First-principles data

When Al3Ru6Nb2Ti (I4/mmm) is calculated with HSE03, the density of states within about 0.4 eV of the Fermi level is 0.396 states/eV per atom.